compound, symmetry, system, method, result
CsTiO6Br, P312, in the CsTiO6I lattice, HSE06, theoretical smallest direct gap 2.573 eV
Cd7S4Se3, R3m, -, r2SCAN, energy of formation -0.79 eV/atom